When a defect pair of a F dopant on a C site and a C-on-Si antisite defect in 4H-silicon carbide (P63mc) (on the hexagonal site of Si and the quasi-cubic site of C, net spin 1 μB at charge 0 and 0 μB at charge -1) is calculated with DD-r²SCAN (remark: from an extrapolated curve; such barriers missed their lab check, and real ones can be far lower), the classical hole-capture energy barrier from the crossing of the configuration-coordinate curves, initial charge -1 is 1.43 eV.

When F on O's site next to Ti on Hf's site in monoclinic HfO2 (P21/c) (on the O site with 3 Hf neighbours at a mean 2.08 Å, net spin 0 μB at charge +1 and 1 μB at charge 0, in a metastable form at charge 0) is calculated with HSE06 (remark: such barriers missed their lab check, and real ones can be far lower), the classical thermal barrier for electron capture from the 1D configuration-coordinate model, starting charge state +1 is 0.36 eV and the Marcus barrier for electron capture in charge state +1 is 0.37 eV.

We ran DD-r²SCAN on a Co dopant on a Ti site in anatase (titanium dioxide) (net spin 3 μB at charge 0 and 4 μB at charge -1, in a metastable form at charge 0) (remark: the same atoms are lower as another defect; a lower electronic state was found; such barriers missed their lab check, and real ones can be far lower) and found that its classical thermal barrier for electron capture from the 1D configuration-coordinate model, starting charge state 0 is 0.89 eV and its Marcus barrier for electron capture in charge state 0 is 0.89 eV.